Calculated properties

| Formula | Symmetry | Functional | Remark | Bulk over shear modulus | Longitudinal sound speed [km/s] | Transverse sound speed [km/s] | Mean sound speed [km/s] | Debye temperature [K] | Minimum lattice thermal conductivity [W/(m K)] |
|---|---|---|---|---|---|---|---|---|---|
| Co-Au-Zn compound Co2AuZn3 | Cmmm | r2SCAN | metallic, and in good metals electrons carry most of the heat | 2.63 | 4.52 | 2.27 | 2.55 | 320 | 0.90 |